Simulation summary

Q: What does G0W0@ωB97X-D3(BJ)//ωB97X-D3(BJ) give for gaseous Hdmap (name: 1-dimethylamino-2-propanol) (remark: not checked against measurements)?
A: The ionisation energy of occupied level 15, counted from the highest, degenerate levels grouped is 20.3 eV, the ionisation energy of occupied level 16, counted from the highest, degenerate levels grouped is 23.0 eV, the ionisation energy of occupied level 17, counted from the highest, degenerate levels grouped is 24.6 eV, the ionisation energy of occupied level 18, counted from the highest, degenerate levels grouped is 28.8 eV and the ionisation energy of occupied level 19, counted from the highest, degenerate levels grouped is 31.3 eV.